Within our DFT code (LDA), In4PAs3 on AlGa3Sb4 at +0.5% strain, cation first (remark: positive if it keeps its carrier in the second material) is found to have a ΔE<sub>v</sub> of 0.381 eV and an offset between the conduction band minima of -0.830 eV.
Within HSE06 with PBE spin-orbit shift and PBE potential alignment, the cation-first junction between MgSe and underlying In<sub>2</sub>PAs held at +0.5% strain (remark: positive if it keeps its carrier in the second material) is found to have a ΔE<sub>v</sub> of 1.90 eV and an offset between the conduction band minima of 0.777 eV.
CdS on GaIn3As4 at +0% strain, cation first was studied in VASP (PBE) (remark: positive if it keeps its carrier in the second material), where its ΔE<sub>v</sub> equals 1.25 eV and its offset between the conduction band minima equals 0.0424 eV.
Within our DFT code (r²SCAN), the cation-first junction between Al<sub>3</sub>InAs<sub>4</sub> and underlying SiGe<sub>6</sub>Sn held at −0.8% strain (remark: positive if it keeps its carrier in the second material) is found to have a ΔE<sub>v</sub> of 1.19 eV.
anion-initiated Al<sub>3</sub>GaP<sub>4</sub> on GaP under +1.4% strain was studied in our DFT code (LDA) (remark: positive if it keeps its carrier in the second material), where its ΔE<sub>v</sub> equals 0.427 eV and its offset between the conduction band minima equals -0.251 eV.
cation-first AlP/SiGe<sub>3</sub> at −0.76% strain with Sb–Zn pairs was studied in our DFT code (PBE) (remark: positive if it keeps its carrier in the second material), where its ΔE<sub>v</sub> equals 0.918 eV and its offset between the conduction band minima equals 0.287 eV.
Within VASP (PBE), InAs on AlInSb2 at −1% strain, cation first (remark: positive if it keeps its carrier in the second material) is found to have a ΔE<sub>v</sub> of 0.233 eV and an offset between the conduction band minima of -1.29 eV.
AlGaIn2As4 on +0.7%-strained AlGaAsSb (cation first) was studied in our DFT code (PBE) (remark: positive if it keeps its carrier in the second material), where its ΔE<sub>v</sub> equals 0.247 eV and its offset between the conduction band minima equals -0.292 eV.
Within VASP (PBE), the cation-first junction between MgZn<sub>2</sub>CdSe<sub>4</sub> and underlying InAs held at −0.5% strain (remark: positive if it keeps its carrier in the second material) is found to have a ΔE<sub>v</sub> of 1.10 eV and an offset between the conduction band minima of 0.366 eV.
anion-initiated Al<sub>3</sub>InAs<sub>4</sub> on Ge<sub>7</sub>Sn under +1% strain was studied in HSE06 with PBE spin-orbit shift and PBE potential alignment (remark: positive if it keeps its carrier in the second material), where its ΔE<sub>v</sub> equals 0.828 eV and its offset between the conduction band minima equals 1.20 eV.
InAs on Ga2AsSb at +1.5% strain, cation first was studied in VASP (PBE) (remark: positive if it keeps its carrier in the second material), where its ΔE<sub>v</sub> equals 0.320 eV and its offset between the conduction band minima equals -0.309 eV.
the cation-first junction between MgCdSe<sub>2</sub> and underlying In<sub>4</sub>PAs<sub>3</sub> held at +1% strain was studied in HSE06 with PBE spin-orbit shift and PBE potential alignment (remark: positive if it keeps its carrier in the second material), where its ΔE<sub>v</sub> equals 1.51 eV.
the cation-first junction between In<sub>4</sub>PAs<sub>3</sub> and underlying AlIn<sub>3</sub>As<sub>4</sub> held at +2.2% strain was studied in HSE06 with PBE spin-orbit shift and PBE potential alignment (remark: positive if it keeps its carrier in the second material), where its ΔE<sub>v</sub> equals -0.0499 eV and its offset between the conduction band minima equals -0.191 eV.
Within our DFT code (LDA), the cation-first junction between AlSb and underlying GaSb held at +0.9% strain (remark: positive if it keeps its carrier in the second material) is found to have a ΔE<sub>v</sub> of 0.425 eV and an offset between the conduction band minima of 1.00 eV.